Calculated properties

compound; symmetry; case; theory; remark; result
HfZrO4 (HZO); Pc; defect pair of oxygen-site carbon and oxygen-site carbon, polar orthorhombic phase, Hf and Zr in alternate (001) planes, charge +1, spin 1/2, on the O site with 2 Hf and 2 Zr at a mean 2.19 Å and the O site with 2 Hf and 2 Zr at a mean 2.19 Å, about C1 symmetry, nucleus: C with 1 C at 1.30 Å, 2 Zr at 2.27 to 2.32 Å and 2 Hf at 2.52 to 2.89 Å, part of the defect, 1.3 Å from the atom with the most spin; r2SCAN on HSE06 geometries; "this charge is never the stable one; in a test radical the isotropic part was over 25% off the all-electron value"; "carbon-13 contact hyperfine coupling 0.34 MHz; dipolar ¹³C hyperfine coupling constant T (A∥ = a_iso + 2T) 20.8 MHz"
β-gallium oxide; -; oxygen-site phosphorus, on the O site with 3 Ga neighbours at a mean 1.87 Å, net spin 1 μB at charge +2 and 0 μB at charge +1, in a metastable form at charge +2; DD-r2SCAN; "one charge is never the lowest (negative U); the host also self-traps holes; from an extrapolated curve; such barriers missed their lab check, and real ones can be far lower"; classical hole capture barrier at charge +1 from the configuration coordinate diagram 0.11 eV